First-principles data

Crystal  Space group  Case  Method  Remark  Electron affinity [eV]
BiSF  P3m1  sheet, 2 layers  HSE06+D3  doubtful  5.64